Calculated properties

Within r²SCAN, hafnium incorporated on the titanium sublattice in pentatitanium trisilicide [#193] (energetically preferred site among the inequivalent ones) is found to have a Hf site moment, m(Hf) of 0 μ_B, a V_rel of 4.4 Å³, a shortest hafnium-silicon distance of 2.62 Å and a shortest hafnium-titanium distance of 3.16 Å.
Within PBEsol ΔSCF on r²SCAN geometries, a complex of indium incorporated on the gallium sublattice and aluminum incorporated on the gallium sublattice in beta-gallium(III) oxide (charge 0, on the Ga site with 6 O at 1.94 to 2.07 Å, atom: In with 6 O at 2.07 to 2.21 Å, part of the defect) (remark: such values missed their lab check, which had only other elements) is found to have an In 3d core-level shift with respect to In_Ga in the 0 charge state of 0.03 eV.
Within HSE06, nitrogen incorporated on the oxygen sublattice in c-indium(III) oxide (total magnetization (μB): 1 for q = 0, 0 for q = -1) is found to have an ε(0/-) − Ev of 1.92 eV and an Ec − ε(0/-) of 0.68 eV.
diffusion of the pair of substitutional Mo and a vacancy on Si sites along the Σ11 (113)[1-10] symmetric tilt grain boundary in fluorite NiSi2 was studied in GGA-PBEsol (remark: not checked against measurements; not relaxed in its magnetic state), where its lowest-direction migration energy relative to bulk equals -0.21 eV and its migration barrier in the easiest direction minus the bulk's, plus the segregation energy equals -0.73 eV.
Interstitial B in Mg3CdTe4 [P-43m] (an ordered alloy, with the pure elements as reservoirs) was studied in HSE06 (remark: a lower state may be missing; not checked against measurements), where its formation energy with the Fermi level at midgap equals 4.35 eV, its defect charge state q (EF at midgap) equals 1 e, its energy of formation for net charge +3 with the electron chemical potential at the VBM equals 1.15 eV, its energy of formation for net charge +1 with the electron chemical potential at the VBM equals 2.98 eV, its energy of formation for net charge 0 with the electron chemical potential at the VBM equals 4.73 eV and its energy of formation for net charge -1 with the electron chemical potential at the VBM equals 6.91 eV.
A complex of fluorine incorporated on the oxygen sublattice and boron incorporated on the silicon sublattice in zircon-type hafnium silicate (global-minimum configuration found for each charge state) was studied in HSE06 (remark: the pair may not be bound; not checked against measurements), where its ΔE_form at ε_vol = -1.5% (hydrostatic), q = -2, EF at VBM equals 3 meV, its ΔE_form at ε_vol = +1.5% (hydrostatic), q = -2, EF at VBM equals -26 meV, its strain-induced shift in formation energy under -2% in-plane biaxial strain on (001), q = -2, EF = E_VBM equals -146 meV, its strain-induced shift in formation energy under +2% in-plane biaxial strain on (001), q = -2, EF = E_VBM equals 47 meV, its E_form(ε = -1%) − E_form(ε = 0), uniaxial σ ∥ [100], q = -2, EF = EV, lowest-energy orientation equals -50 meV and its E_form(ε = +1%) − E_form(ε = 0), uniaxial σ ∥ [100], q = -2, EF = EV, lowest-energy orientation equals -4 meV.
one H2 molecule on free-standing graphene with a four-atom hole (one C and its three neighbours) was studied in HSE06-D3(BJ) on r²SCAN+rVV10 geometries (remark: r2SCAN+rVV10 missed its lab check on the few such cases measured; partly strain, at r2SCAN+rVV10's lattice constant), where its permeation transition-state energy relative to the gas phase equals 1.05 eV and its permeation barrier from the physisorbed state equals 1.11 eV.
Within r²SCAN with semicore states, an O atom (bonded to 1 Ga and 2 Zn at 1.82 to 1.94 Å) in non-crystalline Ga-Zn oxide of metal composition Ga:Zn = 1:5 (defect-free quenched configuration #7) (remark: such values missed their lab check; a learned potential made the glass) is found to have an electric quadrupole coupling constant C_Q of the O-17 nucleus of 4.38 MHz.
An In atom (bonded to 6 O at 2.11 to 2.22 Å) in amorphous In-Ga-Zn oxide (In:Ga:Zn = 1:2:1) (defect-free, quenched sample 8) was studied in LAK on r²SCAN geometries (remark: such values missed their lab check, which had only other elements; a learned potential made the glass), where its C_Q (e²qQ/h) of ¹¹⁵In equals -87 MHz.
Within r²SCAN, a complex of zinc incorporated on the gallium sublattice and oxygen incorporated on the arsenic sublattice in zinc-blende gallium arsenide (global-minimum configuration found for each charge state) is found to have a relaxation volume ΔV_rel of the 0 charge state of -17.0 Å³, a slope of the defect formation energy versus biaxial strain in the (001) plane (tensile positive) for charge state 0 of 88 meV/%, a dE_f/dε for uniaxial stress ∥ [110] (ε > 0 in tension, q = 0, min. over orientations) of 15 meV/% and a highest slope of formation energy vs. tensile strain among defect orientations, uniaxial stress along [110], charge 0 of 71 meV/%.
Within r²SCAN-D4//ωB97X-D3(BJ), the gas-phase dissociative electron attachment e⁻ + ScCl2(OSiMe3) → ScCl2 + OSiMe3⁻ (remark: not checked against measurements) is found to have a thermochemical threshold Eth(0 K) of 2.98 eV.
Within r²SCAN+rVV10//rev-vdW-DF2, Rh(acac)(CO)2(ads) → Rh(CH3C(O)CHC(CH2)O)(CO)2(ads) + H(ads) on Rh(211) at a preadsorbed NH coverage of 7.9 nm⁻² (1.78 nm² cell, acac: acetylacetonate) (remark: the same calculation in rev-vdW-DF2 missed its lab check on clean surfaces' barriers; the slab's lower magnetic state isn't used) is found to have an intrinsic activation energy of the surface step, from the adsorbed reactant of 1.39 eV and a saddle-point energy with respect to the gaseous reactant of -0.86 eV.
Within GGA-PBEsol, the band of the twist of NH2 bonded to Hf and Si (the higher in wavenumber of 2 such; one mode per cell) at the reacting site after the step N-H* + HfCl4 → N-HfCl3* + HCl on α-cristobalite SiO2(101) surface with 4.9 NH2/nm² (1.6 nm² surface cell) (remark: not checked against measurements; one of several forms of this termination; the product may have lower forms) is found to have an absolute IR intensity A per cell (E-field perpendicular to the surface) of 5.2 km/mol.
Within LC-ωPBE-D3(BJ)/SMD//B3LYP-D4, the aqueous cleavage of the Ge-O bond of GeH(GeH3)2-OH (a cluster model of germanium) by water (associative reaction in pure water with 3 more waters included explicitly) (remark: this method missed its lab check; in ωB97M-V/SMD it lies below a neighboring minimum, so is no barrier from that side) is found to have a free energy of TS1 with respect to the isolated reactants at 25 °C (Ge–O formation with 2 H transfers) of 96.9 kJ mol⁻¹ and a ΔG(TS2, Ge–O cleavage + 2 H transfers) vs. separated reactants at 25 °C of 96.5 kJ mol⁻¹.
The reaction Hf(OH)3* + F* + H2O(g) → Hf(OH)4* + HF(g) at a top Hf atom (originally bonded to 6 F) on HfF4(100) surface (1.52 nm² supercell) was studied in ωB97M-V//r²SCAN+rVV10 (remark: not checked against measurements), where its energy of reaction for ligand uptake equals 0.39 eV.
the reaction of GeF3-NHGe(OH)3 (a model cluster for the oxidized germanium nitride surface) with H2O2 in water that breaks the Ge–N bond without O–O cleavage (3 additional explicit water molecules, 1 M etchant, associative mechanism) was studied in ωB97M-V/SMD//B3LYP-D4 (remark: this method missed its lab check), where its ΔG(separated reactants → reactant complex) at 25 °C equals 22.0 kJ mol⁻¹, its ΔG‡(TS1) vs. separated reactants (Ge–O formation, 25 °C) equals 31.1 kJ mol⁻¹, its Gibbs free energy of the first intermediate (adduct) relative to the separated reactants at 25 °C equals 2.5 kJ mol⁻¹, its ΔG of the second intermediate vs. separated reactants (adduct, 25 °C) equals -3.0 kJ mol⁻¹, its ΔG(TS3, 2 H transfers) vs. separated reactants at 25 °C equals 9.4 kJ mol⁻¹ and its G(INT3, adduct) − G(separated reactants) at 25 °C equals -25.5 kJ mol⁻¹.
Within PW6B95-D3(BJ)//ωB97X-D3(BJ), the abstraction Ti(CH3)Cl3(g) + OH(g) → Ti(CH2)Cl3(g) + H2O(g) (remark: the same calculation in ωB97M-V missed its lab check on transition metals' reaction enthalpies) is found to have a ΔrH(298 K) of -74.5 kJ mol⁻¹.
Within r²SCAN molecular dynamics, the recoil ejection of S from the surface of initially bare Mo(110), then modified (added S: 4.8 per nm²) (kick along the outward normal to the S atom, which has 3 S-Mo bonds to the surface and is outermost, 0.84 nm² cell at 0 K, one trajectory after a recoil of 6.297 eV) is found to have an upward displacement of the S atom at 8.9 fs of 0.53 Å, an upward displacement of the S atom at 19.91 fs of 1.05 Å, an upward displacement of the S atom at 35.28 fs of 1.58 Å, an upward displacement of the S atom at 52.91 fs of 2.01 Å and an upward displacement of the S atom at 82.58 fs of 2.54 Å.
Within GGA-PBEsol, P21/c-phase ZrO2 doped with calcium (3.12% of cations), with oxygen vacancies on 1.56% of oxygen sites for charge compensation and on another 3.12% without compensation (cell and ions relaxed to zero stress, single Zr31CaO61 SQS cell) (remark: not checked against measurements; a structure wasn't relaxed in its final electronic state; sensitive to the k-mesh or electronic state) is found to have a total energy difference with respect to the polar Pca2_1 polymorph of -41.1 meV per formula unit.
the complexation reaction [Ti(H2O)6]³⁺ + C3H2O4²⁻ = [Ti(C3H2O4)(H2O)4]⁺ + 2 H2O in water (ligand, in any protonation state: malonate) was studied in PBE0-D3(BJ)/SMD//B3LYP-D4 with 12 explicit outer waters (remark: the same calculation in ωB97M-V/SMD missed its lab check; the method's mean absolute error on like measurements is 3.3 log units), where its log₁₀ K_bind (25 °C) equals 11.1.
surface-bound CH2CHCHCH2 on (10-11)-oriented hexagonal MoSi2 with silicon termination was studied in rev-vdW-DF2, where its ΔZPE_ads equals 0.06 eV, its Bader charge on the adsorbate (net) equals -1.10 e, its adsorbate-induced work function change, one adsorbate per 1.07 nm² equals -0.42 eV and its largest harmonic frequency of the adsorbed species equals 3076 cm^-1.
Within r²SCAN with semicore states, an O atom (bonded to 1 In and 3 Zn at 1.97 to 2.37 Å) in non-crystalline In-Zn oxide of metal composition In:Zn = 1:2 (defect-free quenched configuration #3) (remark: such values missed their lab check; a learned potential made the glass) is found to have an electric quadrupole coupling constant C_Q of the O-17 nucleus of 2.51 MHz.
the reaction Cu(dmap)2* → Cu(CH3N(CH3)CH2C(CH3)O)(dmap)* + H* on Al-terminated θ-CuAl2(001) precovered with 2.7 CH3CH(CH2)CH3 per nm² (1.83 nm² cell, dmap: 1-dimethylamino-2-propoxide) was studied in rev-vdW-DF2 (remark: this method missed its lab check on clean surfaces' barriers; the surface itself rearranges; the search may have missed a lower arrangement of the layer; it binds differently on the clean surface), where its change in apparent activation energy relative to the clean surface, both measured from the gas phase equals 0.57 eV.
Within r²SCAN, an extra Ca atom in amorphous Ta3N5 (charge +2, mean over cells' lowest sites) (remark: this method missed its lab check; a learned potential made the glass) is found to have a distance from Ca to its nearest neighbor of 2.33 Å.